Simulation summary

UO2(H2PO2)2·H2O (P2_1/c, No. 14) was studied in r2SCAN+rVV10, where its constant-volume specific heat capacity at 298 K equals 0.516 J/g·K.